At the a hydrogen-like model (on r²SCAN's band mass) level, As on Si's site in 3C-SiC (F-43m) (remark: a hydrogen-like estimate) shows a donor level below the CBM (HSE06) of 0.04 eV and a deepest defect transition level measured from the nearer of the VBM and CBM (HSE06) of 0.04 eV. At the r2SCAN level, the (110) surface of YIn2Sn (P4/mmm) shows a vacuum work function of 3.78 eV.